Computed values

We ran r2SCAN+U on monoclinic NaZr₂VF₁₁ (C2/m, #12) and found that its mean Bader basin volume (Na) is 8.4 Å³, its mean Bader basin volume (Zr) is 9.5 Å³, its mean Bader basin volume (V) is 10.6 Å³ and its mean Bader basin volume (F) is 15.9 Å³.
When trigonal Mg₃Ni₄Sn₂ (P3̄m1, #164) is calculated with DFT (r2SCAN), the mean Bader basin volume (Mg) is 5.6 Å³, the mean Bader basin volume (Ni) is 18.1 Å³ and the mean Bader basin volume (Sn) is 22.2 Å³.
When monoclinic NbMoS₄ (Pm, #6) is calculated with r2SCAN+rVV10, the electron mass (at 2° from a) is 0.55 m_e, the electron mass (along b) is 1.1 m_e and the electron mass (at 2° from the normal to the ab plane) is 20 m_e.
When tetragonal Pd₁₂PtIn₃ (P4/mmm, #123) is calculated with DFT (r2SCAN), the states at Fermi level with spin-orbit coupling is 0.90 per eV per atom.
When Sr2GeAsP (P21/m) is calculated with r2SCAN+rVV10, the plasma frequency is 3.10 eV, the rms Fermi velocity is 6.01 ×10⁵ m/s, the resistivity times mean free path is 34.3 ×10⁻¹⁶ Ω m², the lowest plasma frequency is 0.77 eV, the highest plasma frequency is 5.00 eV and the resistivity times mean free path along best axis is 14.1 ×10⁻¹⁶ Ω m².
When triclinic Mn₃CrSn₂(PO₄)₆ (P1, #1) is calculated with r2SCAN+U, the electron mass (at 5° from [01−1]) is 4.0 m_e and the electron mass (at 5° from a) is 6.9 m_e.
When AgP2Se6 (C2/c) is calculated with r2SCAN+rVV10, the states at the Fermi level is 0.39 per eV per atom.
When tetragonal Ca₂AuZn₄Ge₃ (P4̄m2, #115) is calculated with DFT (r2SCAN), the shear modulus is 33.1 GPa, the Young's modulus is 86.5 GPa, the Poisson ratio is 0.30, the density is 6.62 g/cm³, the hydrostatic bulk modulus is 72.9 GPa and the universal anisotropy index is 0.23.